GaSc2N3 in Cmcm, under biaxial strain of -3% in the (100) plane / r2SCAN meta-GGA / volume 12 Å³ per atom
ordered Mg0.25Hg0.75Se0.25S0.25Te0.5 in Cm / MS-B86bl / energy of formation -0.4 eV per atom
tialite (aluminum titanate), under biaxial strain of +1.2% in the (001) plane / r2SCAN meta-GGA / hole mass (harmonic mean over directions) 1.016 m_e / energy relative to the unstrained cell 3.403 meV/atom / mean in-plane stress, positive in tension 4.698 GPa
Sr2TeSe2 in I4/mmm, at 4 GPa / vdW-DF-cx / calculated smallest direct gap 1.389 eV